TiNbCo2NiAl (C2/m, #12); DFT-PBEsol (remark: doubtful: the cell and its end members may not have kept one structure); alloy formation enthalpy from the Cmmm parent compounds Ti2Co2NiAl and Nb2Co2NiAl: 27.25 meV atom⁻¹
TiNb3Co4Ni2Al2 (Cm, #8); DFT-r2SCAN (remark: doubtful: the cell and its end members may not have kept one structure); alloy formation enthalpy from the Cmmm parent compounds Ti2Co2NiAl and Nb2Co2NiAl: 17.27 meV atom⁻¹